Calculated properties

VTaNbN3 (P3m1, trigonal); PET-OMat-S (machine-learned potential); energy of formation -0.95 eV per atom
Mn3CoPd2 (P4/mmm, tetragonal); PET-OMat-S (machine-learned potential); energy of formation -0.14 eV per atom
Cr3Al (Pm-3n); WC; energy of formation -0.08 eV per atom
CaMoN2 (Pmmn); PET-OMat-S (machine-learned potential); energy of formation -0.75 eV per atom
ScAgZrSe4 (Imma, orthorhombic); PET-OMat-S (machine-learned potential); energy of formation -1.21 eV per atom
MgPb2ZnTe4 (P3m1, trigonal); PET-OMAD-S (machine-learned potential); energy of formation -0.33 eV per atom
Co3GaGe2 (P6/mmm, hexagonal); HSE06 hybrid DFT (remark: doubtful: it includes the strain energy of another functional's geometry); energy of formation -0.07 eV per atom
MnF3 (Pm-3m), spins ferromagnetic; DFT (PBEsol); energy of formation -2.35 eV per atom [measured: MnF3 (C2/c): formation enthalpy -256 kcal/mol (298 K, mass spectrometry and calorimetry)]
Ca2ScAsO6 (Fm-3m, cubic); SevenNet-0 (machine-learned potential); energy of formation -2.60 eV per atom
Ag5BiO5 (C2/m); DFT-LDA (remark: doubtful: it includes the strain energy of another functional's geometry); energy of formation -0.44 eV per atom
Ir2Co8Ni (C2/m, monoclinic); HSE06 hybrid DFT (remark: doubtful: it includes the strain energy of another functional's geometry); energy of formation -0.13 eV per atom
Ba2Mg4AlSn3 (P-4m2, tetragonal); PET-OMat-S (machine-learned potential); energy of formation -0.41 eV per atom